* intermetallic Sm₃Au₃Bi₄ (No. 220): r2SCAN+rVV10 mean onsite force constant of the samarium atoms 79 N/m, mean onsite force constant of the gold atoms 102 N/m, mean onsite force constant of the bismuth atoms 110 N/m
* yttrium cobalt germanide Y₃Co₂Ge₄ (No. 12): r²SCAN mean onsite force constant of the yttrium atoms 119 N/m, mean onsite force constant of the cobalt atoms 131 N/m, mean onsite force constant of the germanium atoms 127 N/m
* magnesium tin selenide MgSn₃Se₄ (No. 166): r2SCAN+rVV10 mean onsite force constant of the magnesium atoms 45 N/m, mean onsite force constant of the tin atoms 48 N/m, mean onsite force constant of the selenium atoms 56 N/m
* NaI·2H₂O (No. 2): r2SCAN+rVV10 mean onsite force constant of the sodium atoms 51 N/m, mean onsite force constant of the oxygen atoms 554 N/m, mean onsite force constant of the hydrogen atoms 270 N/m, mean onsite force constant of the iodine atoms 34 N/m